hydroxylated α-cristobalite SiO2(101) (4.9 single silanols/nm²), reaction O-[C3H9Si]* + Ru(EtCp)2 → O-Ru(EtCp)* + [C3H9Si]EtCp (Ru(EtCp)2 = bis(ethylcyclopentadienyl)ruthenium) at a full inhibitor layer of (dimethylamino)trimethylsilane (bound by SiMe3(NMe2) + H* → SiC3H9* + C2H7N; 2.5 per nm²), 1.63 nm² supercell, gas pressure 10 Pa
functional: transition-state theory on rev-vdW-DF2//r2SCAN+rVV10
remark: not checked against measurements; from a constrained structure, not a true saddle; the final products' energy is unknown; with estimated vibrations
log10 of the net rate per site in s⁻¹, ignoring competing reactions (150 °C): -59.7
log10 of the net rate per site in s⁻¹, ignoring competing reactions (250 °C): -48.9
log10 of the net rate per site in s⁻¹, ignoring competing reactions (350 °C): -41.6

amorphous Al2O3 with 7.2×10¹⁴ OH/cm², reaction [C2H5O]* + Hf(NMe2)4 → NMe2* + [C2H5O]Hf(NMe2)3 (Hf(NMe2)4 = tetrakis(dimethylamido)hafnium) at a full inhibitor layer of ethanol (bound by EtOH + OH* → C2H5O* + H2O; 5.4 per nm²), 1.11 nm² supercell, gas pressure 10 Pa
functional: transition-state theory on optB88-vdW//r2SCAN+rVV10
remark: not checked against measurements; from a constrained structure, not a true saddle; in the adsorbed product the ligand only bridges to the surface; one patch of a glass that a learned potential made; the products lie above the transition state; the separated products may be too high; the slab has a lower form; with estimated vibrations
log10 of the net rate per site in s⁻¹, ignoring competing reactions (150 °C): -8.1
log10 of the net rate per site in s⁻¹, ignoring competing reactions (250 °C): -7.3
log10 of the net rate per site in s⁻¹, ignoring competing reactions (350 °C): -7.0